{"compound": "ordered ScP0.5As0.5", "space_group": "R-3m", "system": "(11-20) surface, 9.4 Å thick film", "method": "HISS", "work function Φ [eV]": 4.32}
{"compound": "BaRuIrAs2", "space_group": "I-4m2", "method": "PBEsol+DMFT", "largest persistent d-electron local moment in the paramagnet [μB]": 0.044, "largest instantaneous d-shell magnetic moment [μB]": 1.458, "effective mass enhancement": 1.044}
{"compound": "Pt3Sn2SeS9", "space_group": "Cm", "system": "nanosheet, 1 layer thick", "method": "r2SCAN", "calculated lowest direct bandgap [eV]": 1.493}
{"compound": "Cu5Al4", "space_group": "I4/mmm", "system": "(110) surface, 5.6 Å thick film", "method": "HISS", "remark": "doubtful: the k-mesh, or the interpolation on it, may be too coarse", "work function Φ [eV]": 4.34}
{"compound": "kusachiite (Bi2CuO4)", "method": "WC", "remark": "not the ground state; doubtful: it includes the strain energy of another functional's geometry", "heat of formation [eV per atom]": -1.01}
{"compound": "Ta3In", "space_group": "Pm-3n", "method": "SevenNet-0 (machine-learned potential)", "G_Hill [GPa]": 40.04, "Young's modulus E in the Hill approximation [GPa]": 112.0, "C11 [GPa]": 232.1, "C12 [GPa]": 161.9, "C44 [GPa]": 43.75, "highest Gamma-point phonon wavenumber of the calculated cell [cm-1]": 157.1}
{"compound": "TiNb2Ge6", "space_group": "C222", "system": "(001) surface, 20.3 Å film", "method": "r2SCAN", "work function Φ [eV]": 4.17}
{"compound": "PuSb", "space_group": "Fm-3m", "system": "(001) surface, 6.1 Å film", "method": "PBEsol+SOC", "specific surface energy [J/m^2]": 0.75}